clean W(100), one impact of a neutral 15 eV He atom, incident along the normal, on a line that passes 0.70 Å from W at the top and 1.64 Å from W 1.5 Å below the top, slab at 0 K / r²SCAN molecular dynamics (remark: not checked against measurements; one trajectory, not a mean) / kinetic energy Ek of He after scattering from the surface: 14.41 eV / energy ratio E1/E0 of the scattered He projectile: 96.0 % / angle of reflection θr of He relative to the normal: 65 ° / angle through which the reflected He projectile is deflected from its original direction: 115 °